Calculated properties

We ran rev-vdW-DF2 on orthorhombic PbGeSSe [No. 38] and found that its density is 6.669 g/cm³, its average nearest-neighbour interatomic distance is 2.657 Å, its a-axis length is 4.199 Å, its cell length b is 4.094 Å, its cell length c is 11.32 Å and its ⟨d⟩ from the Ge site to its 5 NNs is 2.836 Å.
We ran PBEsol on TiCo2Ga [P4/mmm] and found that its density is 8.203 g/cm³, its average nearest-neighbour interatomic distance is 2.502 Å, its a-axis length is 3.895 Å, its cell length c is 3.142 Å and its ⟨d⟩ from the Ga site to its 8 NNs is 2.502 Å.